DFT results

Task: estimate the PBEsol on HSE06 geometries result for Ta on Hf's site in HfO2 (Pca21) (charge -2, spin 1/2, about C1 symmetry, nucleus: Ta with 6 O at 2.06 to 2.37 Å, part of the defect and with the most spin) (remark: this charge is never the stable one; the electron may be partly the host's own).
Answer: spin density integrated over the atom's Voronoi cell 0.530 electrons